At the HSE06 level, a sheet of AsBi₂SbSe₃Te₃ (remark: doubtful: it includes the strain energy of another functional's geometry) shows an energy of mixing from Bi3SbSe3Te3 and As3SbSe3Te3 as such sheets of 9.147 meV/atom.